At the RPBE//rev-vdW-DF2 level, the reaction HCOOH* → HCO* + OH* on Rh(111) precovered with 2.5 Me-amd per nm² (1.57 nm² cell, Me-amd: N,N'-dimethylacetamidinate) (remark: the barrier may be too high, as the path starts above the reactants' lowest state; any barrier to entering the layer is left out) shows an energy of the transition state relative to the gas-phase reactant of 0.99 eV.